Ba4Os6O18Cl (space group #197) / DFT-r2SCAN / mean Bader basin volume V_Bader of Ba 23.0 Å3 / mean Bader basin volume V_Bader of Os 10.6 Å3 / mean Bader basin volume V_Bader of O 12.6 Å3 / mean Bader basin volume V_Bader of Cl 29.9 Å3
La2PtCu (space group #26) / DFT-r2SCAN / mean Bader basin volume V_Bader of La 24.1 Å3 / mean Bader basin volume V_Bader of Pt 29.7 Å3 / mean Bader basin volume V_Bader of Cu 22.6 Å3
NiPdTe3 (space group Pm) / DFT-r2SCAN / mean Bader basin volume V_Bader of Ni 13.1 Å3 / mean Bader basin volume V_Bader of Pd 19.7 Å3 / mean Bader basin volume V_Bader of Te 28.5 Å3
Ag4SiTe5 (space group #79) / r²SCAN+rVV10 / mean Bader basin volume V_Bader of Ag 20.0 Å3 / mean Bader basin volume V_Bader of Si 15.3 Å3 / mean Bader basin volume V_Bader of Te 29.9 Å3
RbTl(SeO4)2 (space group #148) / DFT-r2SCAN / mean Bader basin volume V_Bader of Rb 27.2 Å3 / mean Bader basin volume V_Bader of Tl 15.3 Å3 / mean Bader basin volume V_Bader of Se 8.6 Å3 / mean Bader basin volume V_Bader of O 16.7 Å3
Sc3Rh4Ga2 (space group #164) / DFT-r2SCAN / mean Bader basin volume V_Bader of Sc 10.3 Å3 / mean Bader basin volume V_Bader of Rh 20.2 Å3 / mean Bader basin volume V_Bader of Ga 14.4 Å3
YRh2Zn2 (space group #127) / DFT-r2SCAN / mean Bader basin volume V_Bader of Y 14.4 Å3 / mean Bader basin volume V_Bader of Rh 20.2 Å3 / mean Bader basin volume V_Bader of Zn 12.5 Å3
Ba6Sc2Ga4O15 (space group #13) / DFT-r2SCAN / mean Bader basin volume V_Bader of Ba 23.2 Å3 / mean Bader basin volume V_Bader of Sc 8.5 Å3 / mean Bader basin volume V_Bader of Ga 9.0 Å3 / mean Bader basin volume V_Bader of O 15.0 Å3
Y2OBr3 (space group #12) / r²SCAN+rVV10 / mean Bader basin volume V_Bader of Y 15.1 Å3 / mean Bader basin volume V_Bader of O 14.1 Å3 / mean Bader basin volume V_Bader of Br 34.7 Å3
NaBi2Sb3O11 (space group #201) / DFT-r2SCAN / mean Bader basin volume V_Bader of Na 8.1 Å3 / mean Bader basin volume V_Bader of Bi 18.4 Å3 / mean Bader basin volume V_Bader of Sb 8.9 Å3 / mean Bader basin volume V_Bader of O 13.1 Å3
CsKMnI4 (space group #11) / r²SCAN+U+rVV10 / mean Bader basin volume V_Bader of Cs 41.2 Å3 / mean Bader basin volume V_Bader of K 23.4 Å3 / mean Bader basin volume V_Bader of Mn 16.0 Å3 / mean Bader basin volume V_Bader of I 56.4 Å3
AgAlI4 (space group I-4) / r²SCAN+rVV10 / mean Bader basin volume V_Bader of Ag 25.2 Å3 / mean Bader basin volume V_Bader of Al 6.8 Å3 / mean Bader basin volume V_Bader of I 49.6 Å3
GdCuAl3 (space group #107) / DFT-r2SCAN / mean Bader basin volume V_Bader of Gd 18.7 Å3 / mean Bader basin volume V_Bader of Cu 26.2 Å3 / mean Bader basin volume V_Bader of Al 15.5 Å3
BaNi2Ga3 (space group Cmcm) / DFT-r2SCAN / mean Bader basin volume V_Bader of Ba 24.9 Å3 / mean Bader basin volume V_Bader of Ni 14.8 Å3 / mean Bader basin volume V_Bader of Ga 17.2 Å3
Rb3La2PuSe6 (space group #12) / r²SCAN+rVV10 / mean Bader basin volume V_Bader of Rb 29.0 Å3 / mean Bader basin volume V_Bader of La 22.4 Å3 / mean Bader basin volume V_Bader of Pu 22.2 Å3 / mean Bader basin volume V_Bader of Se 40.4 Å3
RbCmW2O8 (space group #15) / DFT-r2SCAN / mean Bader basin volume V_Bader of Rb 23.3 Å3 / average QTAIM atomic volume of Cm 16.7 Å3 / mean Bader basin volume V_Bader of W 9.2 Å3 / mean Bader basin volume V_Bader of O 13.6 Å3